{"formula": "the gas-phase dissociative ionization e⁻ + V(NtBu)H3 → V(NtBu)H2 + H⁺ + 2 e⁻", "xc": "CCSD(T)//ωB97X-D3(BJ)", "remark": "not checked against measurements; some of this molecule's thresholds have a large triples correction", "thermochemical threshold at 0 K [eV]": 16.12}
{"formula": "gas-phase dissociative ionization e⁻ + GaCl2(hmds) → GaCl(hmds)⁺ + Cl + 2 e⁻", "case": "hmds: bis(trimethylsilyl)amido", "xc": "ωB97M-V//ωB97X-D3(BJ)", "remark": "not checked against measurements", "thermochemical threshold at 0 K [eV]": 10.78}